First-principles data

According to DFT-r2SCAN, LuVGe (I4/mmm) has a maximum local moment m_max of 1.99 μB, a magnetization of 0.00 T, a spin polarization ratio at the Fermi energy (absolute value) of 0.00 % and a FM stabilisation energy against the most favourable competing order of -217 meV per magnetic atom.
According to DFT-r2SCAN, the (01-12) K3(TeO3)I surface (P3) has a specific surface energy of 0.16 J/m2.
At the r2SCAN+rVV10 level, Cu4CrSe5 (P-3m1) (remark: the magnetic order is undecided) shows a magnetic moment of 0.25 μB/atom.
At the DFT-r2SCAN level, the (110) pyrite-type germanium oxide surface shows a specific surface energy of 1.06 J/m2.